Simulation summary

CO adsorbate on the clean (111) surface of silver, coverage 0.87 per nm², intact by rev-vdW-DF2 => shortest adsorbate–surface C–Ag distance 2.14 Å